V4Ga2BC in Pm, No. 6 by RPA@r2SCAN => energy of mixing from V2GaC and V2GaB in the R3m structure -12.04 meV/atom